Computed values

1. gallium aluminum arsenide (GaAl4As5) in Cmc21: r²SCAN+rVV10 ΔEf -0.57 eV/atom
2. Sr24B7N23 in P4mm: r2SCAN ΔEf -1.04 eV/atom